First-principles data

zinc-blende ZnSe (space group F-43m) (+1.6% biaxial strain in the (001) plane) was studied in PET-MAD-S 1.6 (machine-learned potential), where its total energy per atom referenced to zero strain equals 2.990 meV/atom and its average in-plane stress (tensile positive) equals 1.264 GPa.
Ga1 Sb1 (-2% [001] uniaxial strain) was studied in GGA-PBE, where its total energy per atom referenced to zero strain equals 1.889 meV/atom and its σ (uniaxial, tension positive) equals -1.007 GPa.
Within PET-OMAD-S (machine-learned potential), B2 ScAg (+1% [001] uniaxial strain) is found to have a total energy per atom referenced to zero strain of 0.267 meV/atom and a σ (uniaxial, tension positive) of 0.442 GPa.
Within RPBE, zinc-blende ZnO (-0.75% equibiaxial strain in (001)) is found to have a total energy per atom referenced to zero strain of 0.474 meV/atom and an average in-plane stress (tensile positive) of -0.769 GPa.